formula & case & theory & remark & Ea,fwd [eV] & activation energy of the reverse reaction [eV] & EFS − EIS [eV] \\
\hline
Si dangling bond with mixed back-bonding (two C, one N) near nitrided-SiO₂-covered 4H-SiC(112̄0) & 0.6 Å into the 4H-SiC from interface 2, total charge 0, reaction: Si-H → H in one of that atom's back bonds & RPBE & one path at one site in one model; the same calculation in HSE06 missed its lab check & 2.93 & 0.40 & 2.53 \\
threefold-coordinated Si with two O and one Si neighbours and an unpaired dangling bond, near the SiO2/Si(110) interface & 1.4 Å into the amorphous SiO2 from interface 1, total charge 0, reaction: Si• + HCl → Si-Cl + H & r²SCAN & one path at one site in one model; not checked against measurements & 0.60 & 0.63 & -0.03 \\
SiO2 on pseudomorphic Si0.75Ge0.25(001) with the in-plane lattice constant of Si & Si dangling bond (backed by two Si and one Ge, a centre of the Pb family) near the interface, 0.9 Å into the Si0.75Ge0.25 from interface 1, total charge 0, reaction: Si-H → bare Si + H on a nearby anion & HSE & one path at one site in one model; this method missed its lab check & 2.02 & 0.08 & 1.93 \\
regular O site near the interface between amorphous InGaZnO4 and amorphous SiO2 on top of it & 6.3 Å into the amorphous InGaZnO4 from interface 2, total charge +1, reaction: O-H → H on another O, sought towards the channel's middle & HSE & one path at one site in one model; not checked against measurements & 0.10 & 0.05 & 0.05 \\